DFT results

We ran HSE06 on r2SCAN geometries on a Zn atom (neighbours O at 1.91, 1.96, 1.96 and 2.19 Å; nearest metal Ga at 2.69 Å; 2.92 Å from the defect) at an O vacancy (charge +1; the missing O was bonded to 1 In, 1 Ga and 2 Zn; nearest metals Zn at 2.1 Å, Ga at 2.2 Å, In at 2.4 Å, Zn at 2.9 Å and Zn at 2.9 Å) in amorphous InGaZnO4 with a low mass density of 4.75 g cm⁻³ (remark: not checked against measurements; a learned potential made the glass; the isotropic part lacks core polarization; this form is never the stable one in HSE06) and found that its ⁶⁷Zn isotropic hf coupling is 17.5 MHz, its zinc-67 principal hyperfine parameter A of smallest magnitude is 16.3 MHz, its intermediate-magnitude principal value of the ⁶⁷Zn hyperfine tensor is 16.9 MHz and its ⁶⁷Zn hyperfine principal value (largest in magnitude) is 19.3 MHz.